[HSE06] LiCuS (Ibam): calculated electronic band gap = 2.6 eV [lab value: LiCuS (phase not stated): optical gap 2.5 eV (assuming forbidden direct transition, sputtered film, optical transmission and reflection)]
[PBE] TlNi2Se2 (I4/mmm): ρ_calc = 7.73 g/cm^3, ΔE vs. competing phases = 42 meV atom⁻¹, cohesive energy Ec = 3.62 eV/atom, Fermi-level density of states = 0.97 per eV per atom
[PBE] Cr2RuO6 (P42/mnm): E_form = -1.6 eV/atom
[r2SCAN] HgPtF6 (R-3): ρ_calc = 8.43 g/cm^3, ΔE vs. competing phases = 44 meV atom⁻¹, cohesive energy Ec = 2.97 eV/atom [lab value: density 7.55 g/cm³ (LiSbF6 type, powder)]
[r2SCAN+U] SrMn3O4 (I-42m): noncollinear stabilization energy relative to the most stable collinear configuration = 6.7 meV per magnetic atom, energy lowering due to spin noncollinearity with the structure frozen = 7.9 meV per magnetic atom, energy gain of noncoplanar order over the lowest coplanar or collinear state = 0.0 meV per magnetic atom, energy gain of the lowest magnetic state found (collinear or noncollinear) over the trial's own order = 6.7 meV per magnetic atom, ∠(Si, Sj) for the closest spins that are neither parallel nor antiparallel = 123 deg, net magnetic moment per magnetic atom with unconstrained spin directions = 0.15 Bohr magnetons
[DD-r2SCANH with spin-orbit coupling] Ruddlesden–Popper Cs2PbBr4: offset of the lowest direct gap above the band gap computed with DD-r²SCANH = 0.00 eV
[r2SCAN+U] Ba3FeO5 (Cm): ρ_calc = 5.60 g/cm^3, ΔE vs. competing phases = 86 meV atom⁻¹
[HSE06] Na2SrSbH (P4/mmm): calculated electronic band gap = 0.8 eV
[r2SCAN] R-phase TiNi (P-3): ρ_calc = 6.64 g/cm^3, Fermi-level density of states = 0.75 per eV per atom [lab value: TiNi (phase not stated): density 6450 kg/m³]
[r2SCAN+rVV10] CdPd2Te3 (P-3m1): ρ_calc = 8.10 g/cm^3, ΔE vs. competing phases = 46 meV atom⁻¹, cohesive energy Ec = 3.33 eV/atom, Fermi-level density of states = 0.17 per eV per atom
[r2SCAN] TlBa2NbO6 (Fm-3m): energy cost of O2 loss = 2.86 eV per molecule, relative mass loss Δm/m0 for the first O2 release step = 2.4 %
[r2SCAN+rVV10] GdSbF6 (R3): ρ_calc = 6.25 g/cm^3, ΔE vs. competing phases = 147 meV atom⁻¹, cohesive energy Ec = 4.89 eV/atom